{"formula": "CaO2", "sg": "P63/mmc", "lab value": "CaO2 (C11, I4/mmm): formation enthalpy -652.7 kJ/mol (298.15 K)", "xc": "r2SCAN", "heat of formation [eV/atom]": -2.0}
{"formula": "KBr3", "sg": "Pnma", "xc": "PBE", "average volume per atom [Å^3/atom]": 36}
{"formula": "Mn3Co6Ga2Ge6", "sg": "R-3m", "xc": "r2SCAN", "heat of formation [eV/atom]": 0.0}
{"formula": "S4I", "sg": "C2/c", "xc": "r²SCAN+D4", "net spin moment [μB/atom]": 0.0}